[DFT (r2SCAN)] rhombohedral Sr14Sn3As12 (space group R3, No. 146) (remark: signs depend on the cell's orientation): second harmonic generation (SHG) coefficient d31 = -52.9 pm/V, second harmonic generation (SHG) coefficient d22 = -28.1 pm/V, second harmonic generation (SHG) coefficient d33 = -12.4 pm/V, second harmonic generation (SHG) coefficient d11 = -9.42 pm/V
[DFT (r2SCAN)] Bi2WO6 (space group Pca21) (remark: signs depend on the cell's orientation): second harmonic generation (SHG) coefficient d33 = 8.28 pm/V, second harmonic generation (SHG) coefficient d31 = 6.19 pm/V, second harmonic generation (SHG) coefficient d32 = 4.27 pm/V
[DFT (r2SCAN)] Ag2SnSiS4 (space group Pmn21) (remark: signs depend on the cell's orientation): second harmonic generation (SHG) coefficient d33 = 21.4 pm/V, second harmonic generation (SHG) coefficient d31 = -11.5 pm/V, second harmonic generation (SHG) coefficient d32 = -6.06 pm/V
[DFT (r2SCAN)] triclinic Ba2As6O11 (space group P1, No. 1) (remark: signs depend on the cell's orientation): second harmonic generation (SHG) coefficient d14 = -0.28 pm/V, second harmonic generation (SHG) coefficient d16 = 0.26 pm/V, second harmonic generation (SHG) coefficient d31 = -0.23 pm/V, second harmonic generation (SHG) coefficient d12 = -0.11 pm/V